Formula	Space group	Case	Method	Remark	Nearest-neighbor Cl–B distance [angstrom]	Nearest-neighbor Cl–N distance [angstrom]	Separation of chlorine from its 2nd nearest neighbouring nitrogen atom [angstrom]
BN	F-43m, No. 216	chlorine interstitial, charge state +1	DFT (PBEsol)	from a small supercell, whose images affect the defect strongly; rough, as its distortion may be an artifact of one k-point	1.59	1.65	1.71